Calculated properties

1. clean Pt(111) surface, F atom (bonded to C; one of 6 alike) of intact adsorbed hexafluoroacetylacetone (enol), at a coverage of 0.94/nm²: r2SCAN+rVV10 bond length F-C 1.34 Å, height above the adsorbate-free surface's top heavy atom 3.1 Å